Computed values

Task: estimate the r2SCAN result for Na3LaAs2 (space group P-3m1).
Answer: volume 24 Å³ per atom

Task: estimate the r2SCAN result for ZrNi2Cu3 (space group Imm2).
Answer: volume 13 Å³ per atom